Calculated properties

1. Mo2S3/AlN (10-10) contact: r2SCAN with HSE06 band edges (remark: this method failed its lab check) Schottky barrier height for electrons 3.48 eV, Schottky barrier height for holes 2.12 eV